DFT results

Compound, Symmetry, System, Theory, Remark, Result
21R-silicon carbide, -, [11̄00] axis strained uniaxially by +1.5%, SevenNet-l3i5 (machine-learned potential), -, strain energy 2.385 meV per atom; uniaxial stress σ (positive in tension) 4.889 GPa
CsSb₂Se₄, P1̄, (001) in-plane biaxial strain of +3%, MACE-MPA-0+D3(BJ) (machine-learned potential), -, strain energy 4.889 meV per atom; half-trace of the in-plane stress tensor (compression negative) 0.788 GPa
silica, Cc, [010] axis strained uniaxially by +3%, non-SCC DFTB (tight binding), -, strain energy 1.450 meV per atom; uniaxial stress σ (positive in tension) 0.859 GPa
ordered Cd₀.₅Hg₀.₅S₀.₅Te₀.₅, P3m1, [0001] axis strained uniaxially by -0.5%, PBE+D3(BJ), -, strain energy 0.136 meV per atom; uniaxial stress σ (positive in tension) -0.284 GPa
ordered In₀.₇₅Ga₀.₂₅P₀.₇₅As₀.₂₅, Pmm2, (001) in-plane biaxial strain of +1.2%, DFT (PBEsol), -, strain energy 1.869 meV per atom; half-trace of the in-plane stress tensor (compression negative) 1.085 GPa
Sn3Ge4Te7, C2/m, -1.5% biaxial strain in the (010) plane, PET-MAD-S 1.6 (machine-learned potential), -, strain energy 3.591 meV per atom; half-trace of the in-plane stress tensor (compression negative) -1.346 GPa
Bi₂TeI, R3̄m, (0001) in-plane biaxial strain of -2.4%, PET-MAD-S 1.6+D3(BJ) (machine-learned potential), -, strain energy 6.435 meV per atom; half-trace of the in-plane stress tensor (compression negative) -1.160 GPa
ordered LaCl₁.₅I₁.₅, Amm2, [100] axis strained uniaxially by +1.5%, PBE+D3(BJ), -, strain energy 0.908 meV per atom; uniaxial stress σ (positive in tension) 0.593 GPa
Be3MgO4, I-42m, "-1.5% biaxial strain in the (100) plane, other dimensions held", PBE+D3(BJ), -, strain energy 4.759 meV per atom; half-trace of the in-plane stress tensor (compression negative) -6.583 GPa
Sn2SiGeO8, Pmmm, +1% biaxial strain in the (001) plane, PET-OMAD-S (machine-learned potential), -, strain energy 3.738 meV per atom; half-trace of the in-plane stress tensor (compression negative) 5.596 GPa
ordered In₀.₅Ga₀.₅N, P4̄m2, [001] axis strained uniaxially by +1.5%, GFN1-xTB (tight binding), -, strain energy 0.707 meV per atom; uniaxial stress σ (positive in tension) 1.039 GPa
ordered W₀.₈Mo₀.₂N, P6̄m2, (0001) in-plane biaxial strain of +0.8%, PET-MAD-S 1.6 (machine-learned potential), -, strain energy 2.064 meV per atom; half-trace of the in-plane stress tensor (compression negative) 4.001 GPa
ordered Cs₀.₅K₀.₅Br, P3̄m1, "biaxially strained by +1.5% in the (0001) plane, cell otherwise fixed", DFT (PBEsol), -, strain energy 1.407 meV per atom; half-trace of the in-plane stress tensor (compression negative) 0.401 GPa
ordered Sn₀.₅Ge₀.₅, Pmna, (001) in-plane biaxial strain of +1%, PET-OMAD-S (machine-learned potential), -, strain energy 1.129 meV per atom; half-trace of the in-plane stress tensor (compression negative) 0.625 GPa
Ag₄PdNiSn₂, P4̄m2, +3% [001]/[110] shear strain, SCAN, doubtful: it includes the strain energy of another functional's geometry, strain energy 2.654 meV per atom
WMoSe3Te, P3m1, "-4.5% uniaxial strain along [1-100], other dimensions held", rev-vdW-DF2, -, strain energy 26.27 meV per atom; uniaxial stress σ (positive in tension) -8.960 GPa
ordered In₀.₂₅Ga₀.₅Al₀.₂₅P, Pm, "biaxially strained by +1.5% in the (010) plane, cell otherwise fixed", DFT (PBEsol), -, strain energy 5.696 meV per atom; half-trace of the in-plane stress tensor (compression negative) 2.696 GPa
ordered K₀.₅Li₀.₅HO, Pm, (100) in-plane biaxial strain of -2%, DFT (PBE), -, strain energy 1.727 meV per atom; half-trace of the in-plane stress tensor (compression negative) -0.819 GPa
Sn3SiSe8, P-3m1, -1.5% biaxial strain in the (0001) plane, PBE+D3(BJ), -, strain energy 4.723 meV per atom; half-trace of the in-plane stress tensor (compression negative) -2.061 GPa
ordered In₀.₂Ga₀.₈Sb, R3m, (0001) in-plane biaxial strain of +2%, PET-OMat-S (machine-learned potential), -, strain energy 6.737 meV per atom; half-trace of the in-plane stress tensor (compression negative) 1.691 GPa
Na₂PdC₂, P3̄m1, (0001) in-plane biaxial strain of +1%, DFT (PBE), -, strain energy 0.219 meV per atom; half-trace of the in-plane stress tensor (compression negative) 0.618 GPa
ZrGeSi2O8, I-4, -0.75% biaxial strain in the (001) plane, rigid-ion Morse (force field), -, strain energy 2.049 meV per atom; half-trace of the in-plane stress tensor (compression negative) -4.456 GPa
NaAg₃I₄, P4̄3m, "biaxially strained by +1.5% in the (001) plane, cell otherwise fixed", PET-MAD-S 1.6 (machine-learned potential), -, strain energy 2.357 meV per atom; half-trace of the in-plane stress tensor (compression negative) 0.649 GPa
Sn₄Ge₃C, P4̄3m, "under uniaxial strain of +2.4% in the [111] direction, other dimensions fixed", GFN1-xTB (tight binding), "doubtful: the cells may differ in a second way, such as a distortion that only some of them made, so their differences needn't come from the stated change", strain energy -10.20 meV per atom; uniaxial stress σ (positive in tension) 3.368 GPa
Ge5Si3, P3m1, -1.2% biaxial strain in the (0001) plane, DFT (r2SCAN), -, strain energy 4.412 meV per atom; half-trace of the in-plane stress tensor (compression negative) -2.619 GPa
ordered MoSe₀.₅Te₁.₅, P3m1, [112̄0] axis strained uniaxially by +1%, rev-vdW-DF2, -, strain energy 0.863 meV per atom; uniaxial stress σ (positive in tension) 1.212 GPa
Al2SeS, P-6m2, "-3.6% biaxial strain in the (0001) plane, other dimensions held", PET-OMAD-S+D3(BJ) (machine-learned potential), -, strain energy 25.02 meV per atom; half-trace of the in-plane stress tensor (compression negative) -5.449 GPa
Ga2TeSe, P3m1, "+1.6% biaxial strain in the (0001) plane, other dimensions held", PBE+D3(BJ), -, strain energy 3.732 meV per atom; half-trace of the in-plane stress tensor (compression negative) 1.480 GPa
KNaMgF₄, I4mm, (001) in-plane biaxial strain of -2.4%, DFT (PBEsol), -, strain energy 6.915 meV per atom; half-trace of the in-plane stress tensor (compression negative) -3.191 GPa
ordered Sc₀.₂₅Al₀.₇₅N, Pm3̄m, "under uniaxial strain of +3% in the [110] direction, other dimensions fixed", DFT (PBEsol), -, strain energy 12.62 meV per atom; uniaxial stress σ (positive in tension) 14.45 GPa
wurtzite indium phosphide, P6₃mc, (0001) in-plane biaxial strain of +2%, PBE+D3(BJ), -, strain energy 8.533 meV per atom; half-trace of the in-plane stress tensor (compression negative) 2.550 GPa
ordered Ba₀.₅Sr₀.₅TiO₃, Pmm2, [100] axis strained uniaxially by +0.75%, DFT (PBEsol), -, strain energy 0.494 meV per atom; uniaxial stress σ (positive in tension) 1.831 GPa